Relaxed structures from a DFT study of Mo at the Σ5 (210)[001] symmetric tilt grain boundary in fcc Cu

They can include metastable forms and reference structures, such as a clean host or a free molecule. Learned potentials proposed many of the starting structures, and made any amorphous part.

A bicrystal and its third vector (Cu179Mo, net moment 1.5 μB), relaxed in r2SCAN:
180
Lattice="10.727 0 0 3.5757 7.9954 0.0001 0.0001 0.0004 24.7171" pbc="T T T"
Cu 2.683 3.895 0
Cu 6.26 3.899 0
Cu 9.828 3.899 0
Cu 4.468 7.894 0
Cu 8.047 7.887 0
Cu 11.617 7.891 0
Cu 4.469 2.348 1.132
Cu 11.617 2.35 1.132
Cu 8.043 2.35 1.133
Cu 6.256 6.347 1.133
Cu 9.832 6.344 1.133
Cu 13.406 6.346 1.133
Cu 2.681 0.762 1.668
Cu 6.257 0.761 1.669
Cu 9.829 0.761 1.667
Cu 4.468 4.759 1.674
Cu 8.043 4.761 1.677
Cu 11.619 4.759 1.668
Cu 2.681 3.195 2.557
Cu 6.256 3.195 2.56
Cu 9.831 3.196 2.56
Cu 4.468 7.191 2.558
Cu 8.045 7.193 2.561
Cu 11.619 7.191 2.561
Cu 0.892 1.553 3.397
Cu 4.47 1.556 3.4
Cu 8.044 1.555 3.4
Cu 2.678 5.552 3.403
Cu 6.255 5.554 3.404
Cu 9.835 5.555 3.405
Cu 4.468 3.972 4.157
Cu 8.044 3.975 4.154
Cu 11.619 3.973 4.154
Cu 6.255 7.971 4.153
Cu 9.833 7.972 4.154
Cu 13.406 7.971 4.152
Cu 2.678 2.376 4.956
Cu 6.258 2.379 4.965
Cu 9.832 2.376 4.963
Cu 4.466 6.373 4.966
Cu 8.045 6.373 4.967
Cu 11.622 6.372 4.969
Cu 0.889 0.773 5.774
Cu 4.47 0.775 5.771
Cu 8.046 0.773 5.778
Cu 2.685 4.764 5.783
Cu 6.253 4.772 5.784
Cu 9.831 4.768 5.781
Cu 4.467 3.173 6.561
Cu 8.043 3.18 6.555
Cu 11.621 3.173 6.558
Cu 6.255 7.177 6.556
Cu 9.835 7.173 6.555
Cu 13.405 7.17 6.558
Cu 2.679 1.575 7.359
Cu 6.262 1.577 7.366
Cu 9.827 1.577 7.367
Cu 4.464 5.569 7.379
Cu 8.045 5.573 7.375
Cu 11.622 5.559 7.366
Cu 2.678 3.964 8.2
Cu 6.256 3.977 8.183
Cu 9.833 3.971 8.185
Cu 4.457 7.977 8.167
Cu 8.051 7.976 8.163
Cu 11.623 7.966 8.177
Cu 4.474 2.394 8.938
Cu 8.045 2.397 8.941
Cu 11.613 2.395 8.943
Cu 6.247 6.398 8.932
Cu 9.855 6.384 8.931
Cu 13.392 6.379 8.937
Cu 2.682 0.77 9.755
Cu 6.274 0.754 9.761
Cu 9.811 0.755 9.768
Cu 4.466 4.739 9.79
Cu 11.622 4.742 9.796
Cu 8.043 4.772 9.772
Cu 6.281 3.205 10.643
Cu 4.437 7.183 10.61
Cu 8.074 7.19 10.603
Cu 2.682 3.165 10.729
Cu 9.806 3.198 10.664
Cu 11.621 7.181 10.693
Cu 0.853 1.604 11.21
Cu 4.515 1.613 11.21
Cu 8.037 1.594 11.224
Cu 2.685 5.583 11.222
Cu 6.257 5.624 11.217
Cu 9.827 5.596 11.22
Cu 6.233 0.028 12.358
Cu 9.847 0.035 12.358
Mo 2.688 0.102 12.358
Cu 4.502 4.041 12.358
Cu 8.033 4.046 12.358
Cu 11.593 4.05 12.358
Cu 0.853 1.604 13.506
Cu 4.515 1.614 13.507
Cu 8.037 1.595 13.493
Cu 2.685 5.584 13.495
Cu 6.257 5.624 13.5
Cu 9.827 5.596 13.496
Cu 2.682 3.165 13.988
Cu 11.621 7.182 14.024
Cu 6.281 3.205 14.073
Cu 9.806 3.198 14.053
Cu 4.437 7.183 14.107
Cu 8.074 7.191 14.114
Cu 9.811 0.756 14.948
Cu 4.466 4.74 14.926
Cu 11.622 4.742 14.921
Cu 8.043 4.773 14.944
Cu 2.682 0.77 14.961
Cu 6.274 0.754 14.956
Cu 4.474 2.394 15.778
Cu 8.045 2.398 15.775
Cu 11.613 2.395 15.774
Cu 6.247 6.398 15.784
Cu 9.855 6.384 15.786
Cu 13.392 6.379 15.779
Cu 2.678 3.965 16.517
Cu 6.256 3.977 16.534
Cu 9.834 3.971 16.531
Cu 4.457 7.978 16.55
Cu 11.623 7.967 16.54
Cu 8.051 7.977 16.554
Cu 9.827 1.578 17.349
Cu 4.464 5.569 17.337
Cu 8.045 5.573 17.341
Cu 2.679 1.576 17.358
Cu 6.262 1.578 17.35
Cu 11.622 5.559 17.35
Cu 4.467 3.173 18.156
Cu 8.043 3.181 18.161
Cu 11.621 3.173 18.159
Cu 6.255 7.178 18.161
Cu 9.835 7.173 18.161
Cu 13.405 7.171 18.159
Cu 0.889 0.773 18.943
Cu 4.471 0.775 18.945
Cu 8.046 0.773 18.939
Cu 2.685 4.765 18.933
Cu 6.253 4.773 18.933
Cu 9.831 4.768 18.935
Cu 8.045 6.373 19.749
Cu 11.622 6.373 19.748
Cu 2.678 2.377 19.76
Cu 6.259 2.379 19.752
Cu 9.832 2.377 19.754
Cu 4.466 6.374 19.75
Cu 4.469 3.973 20.559
Cu 8.044 3.976 20.563
Cu 11.619 3.973 20.563
Cu 6.255 7.971 20.564
Cu 9.833 7.973 20.563
Cu 13.406 7.971 20.565
Cu 0.892 1.553 21.32
Cu 4.47 1.556 21.317
Cu 8.044 1.555 21.316
Cu 2.678 5.552 21.314
Cu 6.255 5.554 21.313
Cu 9.835 5.555 21.312
Cu 2.681 3.196 22.16
Cu 6.256 3.195 22.156
Cu 9.831 3.197 22.156
Cu 4.468 7.192 22.159
Cu 8.045 7.193 22.156
Cu 11.619 7.192 22.155
Cu 2.681 0.762 23.048
Cu 6.257 0.761 23.048
Cu 9.829 0.761 23.049
Cu 4.468 4.759 23.043
Cu 8.043 4.761 23.04
Cu 11.619 4.759 23.049
Cu 4.469 2.348 23.585
Cu 8.043 2.351 23.584
Cu 11.617 2.35 23.584
Cu 6.257 6.347 23.584
Cu 9.832 6.345 23.583
Cu 13.406 6.347 23.583

A bicrystal and its third vector (Cu59Mo, net moment 0.6 μB), relaxed in r2SCAN:
60
Lattice="5.3635 -3.9977 0 1.7878 3.9977 0.0001 0.0004 0.0003 24.7959" pbc="T T T"
Cu 0.889 -0.079 0
Cu 4.465 -0.078 0
Cu 2.68 -1.631 1.133
Cu 6.253 -1.63 1.132
Cu 4.466 -3.219 1.679
Cu 2.678 0.783 1.677
Cu 4.468 -0.784 2.56
Cu 2.679 3.216 2.555
Cu 0.89 1.576 3.4
Cu 4.469 1.575 3.403
Cu 2.679 -0.006 4.153
Cu 6.257 -0.008 4.16
Cu 4.468 -1.603 4.969
Cu 2.681 2.395 4.96
Cu 0.895 0.791 5.776
Cu 4.469 0.786 5.774
Cu 2.677 -0.806 6.56
Cu 6.262 -0.808 6.564
Cu 4.468 -2.407 7.367
Cu 2.684 1.586 7.364
Cu 0.895 -0.013 8.182
Cu 4.472 -0.005 8.166
Cu 2.681 -1.593 8.946
Cu 6.262 -1.6 8.94
Cu 4.48 -3.223 9.765
Cu 2.677 0.773 9.783
Cu 4.506 -0.767 10.597
Cu 2.651 3.179 10.688
Cu 0.859 1.595 11.247
Cu 4.516 1.658 11.244
Cu 6.221 0.011 12.398
Mo 2.74 0.116 12.398
Cu 0.86 1.596 13.55
Cu 4.516 1.659 13.553
Cu 2.651 3.18 14.109
Cu 4.505 -0.767 14.2
Cu 4.48 -3.222 15.031
Cu 2.678 0.773 15.014
Cu 2.681 -1.592 15.85
Cu 6.262 -1.6 15.857
Cu 0.895 -0.012 16.614
Cu 4.472 -0.004 16.63
Cu 4.469 -2.406 17.429
Cu 2.685 1.586 17.432
Cu 2.677 -0.805 18.236
Cu 6.262 -0.808 18.233
Cu 0.895 0.792 19.02
Cu 4.469 0.787 19.023
Cu 4.468 -1.602 19.827
Cu 2.681 2.396 19.837
Cu 2.68 -0.005 20.644
Cu 6.258 -0.007 20.637
Cu 0.891 1.577 21.396
Cu 4.469 1.576 21.394
Cu 4.468 -0.783 22.236
Cu 2.679 3.218 22.242
Cu 4.466 -3.218 23.118
Cu 2.679 0.784 23.119
Cu 2.68 -1.63 23.663
Cu 6.253 -1.629 23.664

A bicrystal and its third vector (Cu29Mo), relaxed in r2SCAN:
{"group": "Amm2", "cell": {"a": 24.93, "b": 3.576, "c": 7.995}, "sites": [["Cu", "2a", 0, 0, 0.7408], ["Cu", "4c", 0.0455, 0, 0.0458], ["Cu", "4c", 0.0678, 0, 0.3473], ["Cu", "4c", 0.1028, 0, 0.6521], ["Cu", "4c", 0.1367, 0, 0.9472], ["Cu", "4c", 0.1672, 0, 0.2489], ["Cu", "4c", 0.1995, 0, 0.5497], ["Cu", "4c", 0.2321, 0, 0.8488], ["Cu", "4c", 0.2639, 0, 0.1492], ["Cu", "4c", 0.296, 0, 0.4489], ["Cu", "4c", 0.3284, 0, 0.7491], ["Cu", "4c", 0.3596, 0, 0.0493], ["Cu", "4c", 0.393, 0, 0.3467], ["Cu", "4c", 0.4265, 0, 0.6506], ["Cu", "4c", 0.4532, 0, 0.9539], ["Mo", "2b", 0.5, 0, 0.2544]]}
